Task: estimate the r²SCAN result for a substitutional magnesium impurity at the hafnium site in monoclinic HfO2 [P2_1/c] (total spin moment of 1 μB in the -1 charge state and 0 μB in the -2 charge state) (remark: one charge is never the lowest (negative U); such energies were too low in their lab check).
Answer: vertical emission energy for recombination of a conduction band electron with the defect in charge state -1 3.22 eV